Calculated properties

Calculations on the third transition state in the aqueous cleavage of the In-O bond of In(OH)2(H2O)-OSi(OH)3 (a cluster model of a silicate of In) by HCl (3 further explicit waters, etchant at 1 mol/L, its parts already together, a path on which the metal first binds the new group; at this point: In-O breaks) with B3LYP-D4/C-PCM yield an In(central)–O(leaving) bond length of 2.869 Å and a magnitude of the unstable-mode frequency of 50 cm-1.
Calculations on the third intermediate of the wet etch of In₂O₃ by aqueous HF₂⁻, for cleavage of the In-O bond of the cluster InF₂(H₂O)-OIn(OH)₂(H₂O) (3 further explicit waters, etchant at 1 mol/L, a path on which the metal first binds the new group; at this point: with the bond whole and a new group other than water on the metal) with B3LYP-D4/C-PCM yield an In(central)–O(leaving) bond length of 2.385 Å.